Calculated properties

DFT-PBEsol predicts that Sc solute atom at the [001] symmetric tilt Σ5 (210) grain boundary in face-centred cubic Rh (one impurity atom per 0.81 nm²) (remark: only its sign in r2SCAN was checked against measurements) has a ΔW_sep per solute atom (Rice-Wang), solute at the most stable site of either fracture surface, negative for embrittlement of -0.48 eV.
DFT-r2SCAN predicts that Cl on the Cu sublattice at the metastable structure of the Σ5 (310)[001] symmetric tilt boundary in θ-CuAl2 (one impurity atom per 0.91 nm²) (remark: not checked against measurements; a lower structure may exist) has a ΔW_sep per solute atom (Rice-Wang), solute at the most stable site of either fracture surface, negative for embrittlement of -2.19 eV, a change in ideal work of separation per area, solute in its most stable free-surface site on either side of -0.39 J/m^2 and a surface segregation energy from a substitutional site in bulk CuAl2, solute at its most stable site on either fracture surface (negative if bound) of -4.01 eV.